Calculated properties

## RuCu2Al2 (I4/mmm)
DFT (r2SCAN) results
volumetric mass density: 7.36 g cm⁻³
formation energy ΔEcp relative to the most competing phases: -4 meV/atom
E_coh per atom: 4.74 eV/atom
density of states at the Fermi level: 0.26 per eV per atom

## ZnPt2 (P2/m)
DFT (r2SCAN) results
volumetric mass density: 17.28 g cm⁻³
formation energy ΔEcp relative to the most competing phases: 30 meV/atom
E_coh per atom: 4.70 eV/atom
density of states at the Fermi level: 0.56 per eV per atom

## ThY2SiON4 (I4/mcm)
DFT (r2SCAN) results
volumetric mass density: 7.58 g cm⁻³
formation energy ΔEcp relative to the most competing phases: -12 meV/atom
E_coh per atom: 6.72 eV/atom

## Sn3O2F2 (Pbcn)
r²SCAN+rVV10 results
volumetric mass density: 5.85 g cm⁻³
E_coh per atom: 4.40 eV/atom

## Be2ZnS3 (Imm2)
r²SCAN+rVV10 results
volumetric mass density: 3.13 g cm⁻³
formation energy ΔEcp relative to the most competing phases: 16 meV/atom
E_coh per atom: 4.25 eV/atom

## Cd4Hg2Au2Pd3 (I4/mmm)
DFT (r2SCAN) results
volumetric mass density: 12.88 g cm⁻³
formation energy ΔEcp relative to the most competing phases: 38 meV/atom
E_coh per atom: 2.48 eV/atom
density of states at the Fermi level: 0.31 per eV per atom

## Zn2NbTiZr8Sb4 (C2)
r²SCAN+rVV10 results
volumetric mass density: 7.42 g cm⁻³
formation energy ΔEcp relative to the most competing phases: 68 meV/atom
E_coh per atom: 5.23 eV/atom
density of states at the Fermi level: 0.56 per eV per atom

## Ru15NiSi16 (Fm-3m)
DFT (r2SCAN) results
volumetric mass density: 8.53 g cm⁻³
formation energy ΔEcp relative to the most competing phases: 51 meV/atom
E_coh per atom: 6.03 eV/atom
density of states at the Fermi level: 0.19 per eV per atom

## PaCu2RbS4 (Ama2)
DFT (r2SCAN) results
volumetric mass density: 4.39 g cm⁻³
formation energy ΔEcp relative to the most competing phases: 286 meV/atom
E_coh per atom: 4.37 eV/atom

## Sn2CdMgP4 (I-4)
r²SCAN+rVV10 results
volumetric mass density: 4.14 g cm⁻³
formation energy ΔEcp relative to the most competing phases: -1 meV/atom
E_coh per atom: 3.32 eV/atom

## AuBe6Zn6TlS14 (R3)
r²SCANh results
volumetric mass density: 4.29 g cm⁻³

## CsCu2VTe4 (Pma2)
DFT (r2SCAN) results
volumetric mass density: 4.78 g cm⁻³
formation energy ΔEcp relative to the most competing phases: 23 meV/atom
E_coh per atom: 3.31 eV/atom

## Zn3Hg3Se4S2 (I-42d)
DFT (r2SCAN) results
volumetric mass density: 6.60 g cm⁻³
formation energy ΔEcp relative to the most competing phases: 44 meV/atom
E_coh per atom: 2.37 eV/atom

## Ru7MnPr16Na7SiO48 (P-1)
r²SCAN+U results
volumetric mass density: 6.42 g cm⁻³
formation energy ΔEcp relative to the most competing phases: 35 meV/atom

## Zn12Mg3GeF32 (C2)
r²SCAN+rVV10 results
volumetric mass density: 4.72 g cm⁻³
formation energy ΔEcp relative to the most competing phases: 26 meV/atom

## ZnBaGe (P-6m2)
DFT (r2SCAN) results
volumetric mass density: 5.54 g cm⁻³
formation energy ΔEcp relative to the most competing phases: 5 meV/atom
E_coh per atom: 3.05 eV/atom
density of states at the Fermi level: 0.24 per eV per atom

## Sr3Ca4O5(O2)2 (I4/mmm)
DFT (r2SCAN) results
volumetric mass density: 4.09 g cm⁻³
formation energy ΔEcp relative to the most competing phases: 43 meV/atom
E_coh per atom: 5.17 eV/atom

## Hf3Si2N6 (R-3m)
DFT (r2SCAN) results
volumetric mass density: 9.56 g cm⁻³
formation energy ΔEcp relative to the most competing phases: 162 meV/atom
E_coh per atom: 6.68 eV/atom
density of states at the Fermi level: 0.17 per eV per atom

## ScAl7O12 (R3c)
DFT (r2SCAN) results
volumetric mass density: 3.98 g cm⁻³
formation energy ΔEcp relative to the most competing phases: 47 meV/atom
E_coh per atom: 6.49 eV/atom

## Zn3Ni8GeSi12 (I-4m2)
DFT (r2SCAN) results
volumetric mass density: 5.61 g cm⁻³
formation energy ΔEcp relative to the most competing phases: 18 meV/atom
E_coh per atom: 4.57 eV/atom
density of states at the Fermi level: 0.26 per eV per atom

## N2H8NaAgZn4F12 (Pm)
DFT (r2SCAN) results
volumetric mass density: 4.19 g cm⁻³
E_coh per atom: 3.53 eV/atom

## YSiBO5 (P21/c)
DFT (r2SCAN) results
volumetric mass density: 4.10 g cm⁻³
formation energy ΔEcp relative to the most competing phases: 3 meV/atom
E_coh per atom: 6.89 eV/atom

## ilmenite AgSbO3
DFT (r2SCAN) results
volumetric mass density: 6.69 g cm⁻³
formation energy ΔEcp relative to the most competing phases: 23 meV/atom

## HfTiIr2 (P4/mmm)
DFT (r2SCAN) results
volumetric mass density: 15.74 g cm⁻³
formation energy ΔEcp relative to the most competing phases: 94 meV/atom
E_coh per atom: 7.25 eV/atom
density of states at the Fermi level: 0.88 per eV per atom